When a Pca2_1 HfO₂ (101) slab in vacuum (8 cation layers) (polar direction c, strained -1.5% along both in-plane directions, no surface passivation) is calculated with LDA on r2SCAN+rVV10 geometries (remark: not checked against measurements; includes the effect of the field from its faces' net charge; it may have no barrier to the lower form; only metastable), the excess energy per surface area (mean of both faces, relative to the equally strained crystal) is 2.285 J/m² and the energy relative to the bulk monoclinic (P21/c) phase without strain is 679.2 meV per cation.